DFT results

Within PET-MAD-S 1.6 (machine-learned potential), Ga2AlAs3 (P31m) is found to have a mean atomic volume of 22.9 Å^3/atom.
Within PBEsol+D3(BJ), the In2PAs(11-20) surface (P-6m2) (7.7 Å film) (remark: doubtful) is found to have a DOS within ~0.2 eV of E_F of 0.365 states/eV per atom.
Within PBEsol, the SrPtAl2(11-20) surface (R-3m) (4.3 Å film) is found to have a workfunction of 2.63 eV.
Within BEEF-vdW, an antimony substitutional on bismuth (site 1 of 2) in NaScBi2O6 (R3) (1 in 8) is found to have a substitutional energy of -2.06 eV.
A (110) slab of HfAl (about 12 Å thick) was studied in PBEsol, where its workfunction equals 3.30 eV.
Within PET-OMAD-S (machine-learned potential), Hf5TiMo2C4N4 (C2) is found to have an arithmetic mean of the Voigt and Reuss shear moduli of 155.9 GPa, a polycrystalline Young's modulus (Hill) of 387.2 GPa, a highest Γ-point phonon frequency of the simulation cell of 714.0 cm^-1, an enthalpy of mixing ΔH_mix from the Imm2 end members Ti3MoC2N2 and Hf3MoC2N2 of 13.83 meV per atom, a VRH Poisson's ratio of 0.242 and a polycrystalline longitudinal elastic wave velocity v_l of 6.298 km/s.
A neutral iridium vacancy defect (4-fold site) in LaIr2Ga2 (P4/nmm) (30-atom cell, from the pure elements) was studied in r2SCAN, where its formation enthalpy equals 1.63 eV.
the SrCd2Ge2(100) surface (I4/mmm) (8.9 Å film) was studied in HSE06 (remark: doubtful: it includes the strain energy of another functional's geometry), where its E_surf equals 0.68 J m-2.
Within r²SCAN+rVV10, HfSnPtSe6 (R3) (remark: doubtful: it includes the strain energy of another functional's geometry) is found to have a ΔH_f of -0.76 eV atom⁻¹.
Within HISS, Sr2PdAg (Fm-3m) is found to have a calculated band gap of 0.00 eV.
Sr3LaMgIn3 (R3m) was studied in PET-MAD-S 1.6 (machine-learned potential), where its bulk modulus K equals 32 GPa.
Within r2SCAN, a neutral Pd vacancy (13-fold site) in Pd3Al (P4/mbm) (32-atom cell, Pd-rich) is found to have a formation enthalpy of 1.56 eV.
An arsenic substitutional on silicon in Ti6GaSi (P-6m2) (1 in 6) was studied in HSE06, where its DOS within ~0.4 eV of E_F equals 0.556 states/eV per atom.
the LaNi4In6(001) surface (I-42m) (9.5 Å film) was studied in PBEsol, where its E_surf equals 1.38 J m-2.
A neutral selenium vacancy defect in Sc3Se (Pnma) (32-atom cell) was studied in r²SCAN+D3(BJ), where its DOS within ~0.4 eV of E_F equals 1.018 states/eV per atom.
Within HSE06, a neutral tin vacancy defect in Ag2HgSnS3Te (Cm) (32-atom cell) is found to have a mean outward NN displacement Δr around the defect of -0.726 Å and a maximum host-atom displacement Δr_max of 2.535 Å.
Within PBEsol, the Ca4Ag2Ga(10-11) surface (R-3m) (8.8 Å film) is found to have a DOS within ~0.2 eV of E_F of 0.564 states/eV per atom.
Within LDA, the (110) surface of MnRuCoSn (F-43m) (8.6 Å film) (remark: doubtful: it includes the strain energy of another functional's geometry) is found to have an E_surf of 2.05 J m-2.
The (10-10) surface of K2Pb2Ge2O7 (P-3) (15.0 Å film) was studied in HSE06, where its conduction band minimum below the vacuum level equals 1.80 eV.
A sodium substitutional on lithium (site 2 of 3) in Li7TaO6 (R3) (1 in 14) was studied in r2SCAN, where its substitutional energy equals 1.38 eV.
Within r²SCAN-L, a neutral potassium vacancy defect in K2PtTe2 (C2/m) (35-atom cell, from the pure elements) (remark: doubtful: it includes the strain energy of another functional's geometry) is found to have a formation enthalpy of 2.36 eV.
Within PBEsol, the LaCu2InO4(11-20) surface (P-3m1) (7.2 Å film) is found to have an E_surf of 0.57 J m-2.
the Ti4Fe5Al(110) surface (P4/mmm) (8.2 Å film) was studied in r2SCAN (remark: doubtful), where its E_surf equals 2.28 J m-2.
The (0001) surface of Au2AgZn4 (R-3m) (13.8 Å film) was studied in PBEsol, where its E_surf equals 0.96 J m-2.
A neutral magnesium vacancy defect in MgRh2ZnGa2 (P-3m1) (36-atom cell, from the pure elements) was studied in PBEsol, where its formation enthalpy equals 0.17 eV.
A neutral native lanthanum interstitial in La2Ru3RhGe4 (P-4m2) (30-atom cell, from the pure elements) was studied in HSE06 (remark: doubtful: it includes the strain energy of another functional's geometry), where its formation enthalpy equals 5.09 eV.
Within SCAN, the (010) face of brookite (TiO2) (13.8 Å film) is found to have a calculated min. direct gap of 2.721 eV. In experiments on bulk TiO2 (brookite, Pbca), the band gap is 3.0 eV.
Within r2SCAN, the TiPdCuIn(110) surface (F-43m) (6.7 Å film) is found to have a DOS within ~0.2 eV of E_F of 0.895 states/eV per atom.
Within LDA, a (100) slab of InGaN2 (about 8 Å thick ({11-20} on the underlying hexagonal axes), with Sc for the outermost In) is found to have a calculated min. direct gap of 1.301 eV.
Within PBEsol, Ge substituting for P in Rb4CdP2 (R-3m) (1 in 8) is found to have a total magnetic moment per cell of 1 μB and a maximum site-projected spin moment of 0.236 μB.
A neutral N interstitial in RuCo2NiAl4 (P4/mmm) (32-atom cell) was studied in LDA, where its DOS within ~0.4 eV of E_F equals 0.456 states/eV per atom.
Within r2SCAN, a palladium substitutional on ruthenium in Ta5Ru (P4/mmm) (1 in 4) is found to have a lattice parameter along the a axis of 3.239 Å, a c lattice constant of 9.868 Å, a mean distance between the dopant and its 8 nearest neighbours of 2.804 Å and a lattice volume change on a per-atom basis of 0.507 %.